Calculated properties

Crystal & Case & Functional & Remark & Vertical charge transition level above the VBM of amorphous InGaZnO$_4$ (charge 0 → +1) [eV] & Franck-Condon shift in the final state of the 0 → +1 charge transition [eV] & Mass-weighted structural difference between the equilibrium geometries in charge states +1 and 0 [amu^½ Å] \\
\hline
oxygen interstitial near the heterointerface of an amorphous SiO$_2$ film on amorphous InGaZnO$_4$ & 5.1 Å into a-InGaZnO$_4$ from interface 1, q = +2: 1 O neighbours, q = 0: 1 Ga + 1 In + 1 Zn neighbours & HSE06 & one site in one model; a metastable level; includes a wider rearrangement of the stack; the defect moves or rebonds away from this site; its depth differs with its charge; this method missed its lab check; includes rebonding & -0.10 & 1.55 & 27.7 \\